First-principles data

Task: estimate the TM result for a neutral Pt(Rh) center in Rh2Pt [P-3m1, No. 164] (Pt-rich limit, 27-atom supercell) (remark: doubtful: it includes the strain energy of another functional's geometry).
Answer: energy of formation -0.05 eV

Q: What does r2SCAN+rVV10 give for Co5Pd3 (11-20) [R3m, No. 160] (3.9 Å thick layer)?
A: The WF is 4.54 eV.

Task: estimate the WC result for HgZn2SSe2 [Cm, No. 8].
Answer: enthalpy of formation -0.53 eV atom⁻¹

Q: What does HSE06 give for a (001) film of Cr2TeO6 (about 9 Å thick, with S for the outermost O)?
A: The E_vac − E_VBM is 6.32 eV.

Q: What does LAK give for Hg3STe2 (100) [I-4m2, No. 119] (4.5 Å thick layer) (remark: doubtful: it includes the strain energy of another functional's geometry)?
A: The surface energy γ is 0.12 J m-2.

Q: What does r2SCAN give for ZrV2Te6 [C2/m, No. 12]?
A: The average DOS within approximately ±0.2 eV of the Fermi level is 0.534 states/eV per atom, the spin polarisation of the electronic states near the Fermi level is 49.02 % and the maximum spin magnetic moment on a single atom is 1.816 Bohr magnetons.

Q: What does HSE06 give for In3BAs2Sb2 [Cm, No. 8]?
A: The calculated E_gap is 0.25 eV.

Q: What does r2SCAN+D3(BJ) give for a sheet of ZrTi3Te8 [R-3m] (2 layers)?
A: The mean nearest-neighbour distance is 2.787 Å, the vertical distance between the top and bottom atoms is 10.40 Å and the average layer-to-layer distance is 6.907 Å.